Calculated properties

We ran PBEsol on Mn4Co8ZnIn3 (Pm-3m) (+1% biaxial strain in (110), no Poisson relaxation) and found that its mean distance to the nearest neighbour is 2.480 Å, its shortest distance from Mn to its first shell of neighbours is 2.491 Å and its longest distance from Mn to its first shell of neighbours is 2.938 Å.